Compound  System  Theory  Remark  Result
amorphous phase of InGaZnO₄ (270 K/ps quench)  Ga atom (bonded to 4 O at 1.84 to 1.91 Å), defect-free, quenched sample 5  DFT (r2SCAN)  such values missed their lab check; a learned potential made the glass  C_Q (e²qQ/h) of ⁷¹Ga 18.0 MHz; quadrupolar asymmetry 0.66
a-SiO₂ with a surface OH coverage of 4.1 per nm²  reaction [C4H10O2Si]H* + RuO4 → [C4H10O2Si]ORuO2(OH)* at a full inhibitor layer of butyltrihydroxysilane (bound by Si(nBu)(OH)3 + H* → SiC4H11O2* + H2O; 2.8 per nm²), less one molecule per cell,, 1.45 nm² cell, gas at 10 Pa  transition-state theory on HSE06-D3(BJ)//r²SCAN+rVV10  not checked against measurements; an unconfirmed saddle; its electronic state is in doubt; one patch of a glass that a learned potential made; the slab has a lower form; with estimated vibrations  activation energy for reaction out of the adsorbed state from the Arrhenius equation at 250 °C 0.96 eV; base-10 logarithm of the unimolecular rate constant from the adsorbed state in s⁻¹ at 250 °C 2.4; log10(k_−1/s⁻¹) for the reverse step at 250 °C -12.1; lg of the reactive collision probability at the surface at 250 °C -7.7